DFT (r2SCAN) gives Ca2MgRe3 (P63/mmc) a modulus of elasticity in shear of 63 GPa and a Young modulus of 162 GPa.

DFT (r2SCAN) predicts that Y2ThRu (Pnma) has a modulus of elasticity in shear of 30 GPa and a Young modulus of 78 GPa.